First-principles data

According to r2SCAN, Y3Zn2Ga (P4/mmm) has a stiffness coefficient c11 of 102 GPa, a stiffness coefficient c12 of 46.5 GPa, a stiffness coefficient c13 of 51.7 GPa, a stiffness coefficient c33 of 102 GPa, a stiffness coefficient c44 of 55.9 GPa and a stiffness coefficient c66 of 52.6 GPa.
At the r2SCAN level, ZnSr₂O₃ (Immm) shows a stiffness coefficient c44 of 88.0 GPa, a stiffness coefficient c55 of 37.2 GPa and a stiffness coefficient c66 of 44.1 GPa.
At the r2SCAN level, Zr₂HfSb₃ (Cmcm) shows a stiffness coefficient c44 of 45.9 GPa, a stiffness coefficient c55 of 83.8 GPa and a stiffness coefficient c66 of 77.5 GPa.
According to r2SCAN, AuRhHf (P4/nmm) has a stiffness coefficient c11 of 206 GPa, a stiffness coefficient c12 of 182 GPa, a stiffness coefficient c13 of 136 GPa, a stiffness coefficient c33 of 260 GPa, a stiffness coefficient c44 of 55.1 GPa and a stiffness coefficient c66 of 107 GPa.
According to r2SCAN, benitoite-type MgKP₃O₉ has a stiffness coefficient c11 of 121 GPa, a stiffness coefficient c12 of 30.0 GPa, a stiffness coefficient c13 of 38.4 GPa, a stiffness coefficient c33 of 117 GPa and a stiffness coefficient c44 of 34.9 GPa.
According to r2SCAN+rVV10, Co(C₄H₆N₈)(N₃)₂ (P-1) has a stiffness coefficient c44 of 36.1 GPa, a stiffness coefficient c55 of 7.5 GPa, a stiffness coefficient c66 of 7.1 GPa, a stiffness coefficient c14 of -3.1 GPa, a stiffness coefficient c15 of -9.0 GPa and a stiffness coefficient c16 of -8.1 GPa.
At the r2SCAN level, CaMnCoGe2 (I-4m2) shows a stiffness coefficient c11 of 145 GPa, a stiffness coefficient c12 of 17.5 GPa, a stiffness coefficient c13 of 51.6 GPa, a stiffness coefficient c33 of 152 GPa, a stiffness coefficient c44 of 58.8 GPa and a stiffness coefficient c66 of 51.8 GPa.
At the r2SCAN level, Al₄CuPtCa₂ (Amm2) shows a stiffness coefficient c44 of 43.3 GPa, a stiffness coefficient c55 of 40.7 GPa and a stiffness coefficient c66 of 77.5 GPa.
According to r2SCAN+U, CaFe₄P₄O₁₆ (P1) has a stiffness coefficient c44 of 15.7 GPa, a stiffness coefficient c55 of 19.0 GPa, a stiffness coefficient c66 of 5.0 GPa, a stiffness coefficient c14 of -3.9 GPa, a stiffness coefficient c15 of -0.5 GPa and a stiffness coefficient c16 of 4.5 GPa.
According to r2SCAN, Cu₂Er₂O₅ (Pna2₁) has a stiffness coefficient c44 of 52.7 GPa, a stiffness coefficient c55 of 75.9 GPa and a stiffness coefficient c66 of 35.8 GPa.
At the r2SCAN level, VBi₆O₁₂ (R-3) shows a stiffness coefficient c15 of -7.6 GPa.
At the r2SCAN level, Ta₂Bi₄O₁₁ (P-1) shows a stiffness coefficient c11 of 165 GPa, a stiffness coefficient c12 of 57.7 GPa, a stiffness coefficient c13 of 47.2 GPa, a stiffness coefficient c22 of 266 GPa, a stiffness coefficient c23 of 52.6 GPa and a stiffness coefficient c33 of 125 GPa.